Calculated properties

HSE06 gives O_i in a-Ga-Zn-O (Ga:Zn = 5:1) (peroxo site, q = 0 geometry: d(O–Ga) = 1.88 Å, d(O–Zn) = 2.33 Å, d(O′–Ga) = 1.96 Å, d(O′–Zn) = 2.05 Å) (remark: a learned potential made the glass; not checked against measurements, and a related check on crystals missed; the RPA puts such levels lower in energy; one site in one model) a transition level below conduction band (0/-2) of 1.31 eV.
HSE06 ΔSCF on r2SCAN+rVV10 geometries predicts that an N atom (bonded to 2 C and Si, and to Si of the surface) of intact adsorbed SiMe3(NMe2) on dried a-SiO2 with strained, exposed Si atoms and 1.4 free OH groups per nm² (adsorbed at a surface density of 0.69 × 10¹⁴ per cm²) (remark: not checked against measurements; one small patch, and a learned potential made the glass; the surface is metastable, as it has a lower form) has a core-level N 1s binding-energy shift (relative to N bonded to 2 C and Si in gaseous SiMe3(NMe2)) of 2.45 eV.
RPBE//rev-vdW-DF2 predicts that atomic C adlayer on Si-terminated NiSi2(111) (cell cross-section 1.15 nm^2) (remark: not checked against measurements; the surface itself rearranges; lies above a mixture of thinner and denser layers in rev-vdW-DF2) has a mean formation energy per adsorbate (3.5 per nm², against CH4(g) and H2(g)) of 3.21 eV.
HSE06-D3(BJ)//r2SCAN+rVV10 predicts that an inhibitor layer of dichlorodimethylsilane (bound by SiMe2Cl2 + H* → SiC2H6Cl* + HCl) on non-crystalline Si3N4 with 4.3 surface NH2 and 4.3 surface NH per square nanometer (simulation cell cross-section 1.16 nm²) (remark: r2SCAN+rVV10 missed its lab check on layers' densities and losses; one patch of a glass that a learned potential made; the slab has a lower form) has a saturation coverage (until sites run out or further molecules gain over 0.5 eV less than the first) of 2.6 molecules per nm².